We ran r2SCAN meta-GGA on Pb3ZrTi2O9 (Pm, No. 6) (+0.8% [001] uniaxial strain) and found that its lattice constant a is 5.824 Å, its lattice constant b is 3.972 Å, its lattice constant c is 9.055 Å, its density is 7.810 g/cm³, its mean distance to the nearest neighbour is 2.025 Å and its shortest distance from Zr to its first shell of neighbours is 1.966 Å.